Computed values

NaIn2Sb (P212121) by r2SCAN -> net spin moment 0.0 Bohr magnetons per atom
PtYNa (F-43m, cubic) by PBE -> ΔE_f -0.5 eV/atom